Calculated properties

* AgHg8 [I4/mmm], lattice fixed to that of Au8Ag: PBEsol theoretical bandgap energy 0.0 eV